Computed values

Within PBEsol, auricupride (Cu₃Au) is found to have an electronic DOS in a window of about ±0.4 eV centered on the Fermi energy of 0.292 states/eV per atom.
Hf₃ZnCo₂Ga₃ (P6̄, hexagonal) was studied in LDA, where its electronic DOS in a window of about ±0.4 eV centered on the Fermi energy equals 0.451 states/eV per atom.
Zr substituting for Hf in Hf (Cmcm) (under +0.75% of biaxial strain in the (10-10) plane, 6.25% Zr) was studied in PBEsol, where its electronic DOS in a window of about ±0.4 eV centered on the Fermi energy equals 0.910 states/eV per atom.
Nb incorporated on the Ta sublattice (Nb_Ta) in HfTaSi (Fmmm, orthorhombic) (dopant: Nb, 8.33%) was studied in PBE, where its electronic DOS in a window of about ±0.4 eV centered on the Fermi energy equals 0.537 states/eV per atom.
Within PBEsol, ordered Sn₀.₅Ge₀.₂₅Si₀.₂₅ (P3m1, trigonal) is found to have an electronic DOS in a window of about ±0.4 eV centered on the Fermi energy of 0.166 states/eV per atom.
ordered Si₀.₈₇₅Ge₀.₁₂₅ (R3, rhombohedral) was studied in PBEsol, where its electronic DOS in a window of about ±0.4 eV centered on the Fermi energy equals 0.120 states/eV per atom.
Within PBEsol, Cu incorporated on the Ru sublattice (Cu_Ru) (site 1 of 3) in Ru₃Ir₅ (Amm2, orthorhombic) (dopant: Cu, 16.7%) is found to have an electronic DOS in a window of about ±0.4 eV centered on the Fermi energy of 0.950 states/eV per atom.
Ta substituting for Nb in NbS (P-6m2) (25% Ta) was studied in GFN1-xTB (tight binding) (remark: doubtful: it relaxed to a cell whose proportions differ from the given one's by over 8%), where its electronic DOS in a window of about ±0.4 eV centered on the Fermi energy equals 1.310 states/eV per atom.